Calculated properties

Crystal & Space group & Theory & Average volume per atom [Å³ per atom] \\
\hline
LiMgPdSn-type VMnCoAl & - & DFT (PBE) & 11.8 \\
AgNiAsO4 & R-3 & r2SCAN+U & 13.5 \\
Cu2F5 & C2/c & r2SCAN+rVV10 & 10.8 \\
MnFe3Si2 & P-3m1 & DFT (r2SCAN) & 11.8 \\